initially bare β-Si3N4(10-10), then modified (added HF: 0.8 per nm²), recoil ejection of H from the surface, kick along the outward normal to the H atom, which has 1 H-N bond to the surface and lies 1.33 Å below the highest atom, 1.32 nm² cell at 0 K, one trajectory after a recoil of 4.832 eV by r²SCAN molecular dynamics => maximum attractive force on the departing H atom 5.13 eV/Å, upward displacement of the H atom at maximum force 0.53 angstrom, ejection angle from the surface normal as the H clears the surface 61 deg, lateral kinetic energy of the H atom as it clears the surface 0.39 eV, instantaneous kinetic energy of the substrate atoms as the H breaks clear 0.14 eV, max atomic displacement (slab atoms, at the time of H escape) 0.15 angstrom